DFT results

Compound; Space group; Functional; Result
Zr4CN2; Imma; r2SCAN; mean bond length at the C site for 6-fold coordination 2.318 Å
Ga2V6CN; C2/m; r2SCAN; "mean bond length at the C site for 6-fold coordination 2.013 Å; mean bond length at the N site for 6-fold coordination 1.994 Å"
Zr4Ta2SiC4; C2/m; r2SCAN; "mean bond length at the C site for 6-fold coordination 2.332 Å; mean bond length at the Si site for 6-fold coordination 2.489 Å"
Al2Ti8CN3O2; Cm; r2SCAN; "mean bond length at the C site for 6-fold coordination 2.075 Å; mean bond length at the N site for 6-fold coordination 2.068 Å"